Computed values

crystal  case  method  remark  reaction energy of the ligand's uptake [eV]
SnO2(110) (rutile, fluorinated, F coverage 9.3 nm⁻²)  reaction Sn(OCH3)2* + F* + Si(CH3)3(OCH3)(g) → Sn(OCH3)3* + SiF(CH3)3(g) at a top Sn atom (originally bonded to 5 O and 1 F), cell area 1.29 nm²  rev-vdW-DF2//r2SCAN+rVV10  not checked against measurements; a state may be metastable; sensitive to the slab's thickness; the last uptake includes an O atom's return to its site  0.28
GaF3(01-12) slab at its fivefold-coordinated site  reaction Ga* + F* + HBr(g) → GaBr* + HF(g) at a top Ga atom (originally bonded to 5 F), cell area 2.01 nm²  rev-vdW-DF2//r2SCAN+rVV10  not checked against measurements; a state may be metastable  -0.26
β-ZrF4(100) with one added ZrF4 unit  reaction Zr(tfac)* + F* + Htfac(g) → Zr(tfac)2* + HF(g) (tfac = trifluoroacetylacetonate) at the added Zr atom (originally bonded to 6 F), 1.54 nm² cell  HSE06-D3(BJ)//r2SCAN+rVV10  not checked against measurements  -0.44